PBEsol run on F5 Mo2 N5 Sn2 in Pm (remark: doubtful) finished: longest Sn–neighbour distance in the first coordination sphere = 2.344 Å
PBEsol run on Ag2 Cu1 Sn1 in Pmn21, under 10 GPa pressure finished: longest Sn–neighbour distance in the first coordination sphere = 2.895 Å, relative change in volume ΔV/V0 = -7.231 %
r2SCAN run on Cd1 Cu2 O4 Sn1 in C2/m, under biaxial strain of -1.5% in the (001) plane finished: longest Sn–neighbour distance in the first coordination sphere = 2.104 Å, (001) out-of-plane strain = 1.636 %
rVV10 run on C3 Si1 Sn4 in Pmm2, under 1 GPa pressure finished: longest Sn–neighbour distance in the first coordination sphere = 3.013 Å, relative change in volume ΔV/V0 = -1.749 %